ScTi3Zn4 [Im-3m]; DFT (PBEsol); shear modulus: 50 GPa; Young's modulus: 131 GPa
Th4TiGe4MoN14 [P1], (010) surface; DFT (r2SCAN) (remark: may be polar); surface energy: 1.6 J/m²
orthorhombic HfTi2O6 [No. 60]; HSE06, of the electrons alone, at long wavelengths; refractive index: 2.269; birefringence: 0.169
monazite-type CaSO4 [P21/c]; DFT (r2SCAN); density: 2.94 g/cm³; energy above competing phases: 30 meV/atom; cohesive energy: 5.10 eV/atom; vs observed: CaSO4 (Cmcm): cohesive energy = 2887.8 kJ/mol (298.15 K, enthalpy of atomisation at 298 K); CaSO4 (anhydrite, Cmcm): density = 2.95 g/cm³ (given as specific gravity)
hexagonal Hf2ZrO3 [No. 189]; DFT (r2SCAN); bulk modulus: 218 GPa
tetragonal nickel dichromate (NiCr2O7) [No. 88]; r2SCAN+U; shear modulus: 14 GPa; Young's modulus: 36 GPa
trigonal KBa2SnBiH2(CN2) [No. 156]; HSE06 with spin-orbit coupling; share of the conduction edge's spins on one axis in HSE06: 50 %; spin splitting at the conduction edge in HSE06: 86 meV; band gap with spin-orbit coupling in HSE06: 0.87 eV; spin splitting at the valence edge in HSE06: 0.000 meV; linear coefficient of the valence edge's spin splitting in HSE06: 0.01 eV Å; linear coefficient of the conduction edge's spin splitting in HSE06: 2.11 eV Å
orthorhombic Y2MnTe7 [No. 63]; r2SCAN+rVV10; largest atomic moment: 4.18 μB; magnetisation: 0.00 T; size of the spin polarisation at Fermi level: 0.00 %; lead of parallel spins over the best other order: -398 meV per magnetic atom
tetragonal BeInAlSiAs4 [No. 82], (001) facet; r2SCAN+rVV10 (remark: may be polar); surface energy: 1.3 J/m²
La2ZrTiO4N2 [P21]; DFT (r2SCAN); magnetic moment: 0.0 μB per atom
monoclinic Be2AlSi3O5N3 [No. 6]; DFT (r2SCAN); density: 3.03 g/cm³; energy above competing phases: 84 meV/atom; cohesive energy: 6.18 eV/atom
monoclinic Rb6TlMnO6 [No. 4]; r2SCAN+U (remark: the magnetic order is undecided); largest atomic moment: 3.14 μB; magnetisation: 0.00 T; lead of parallel spins over the best other order: -0.2 meV per magnetic atom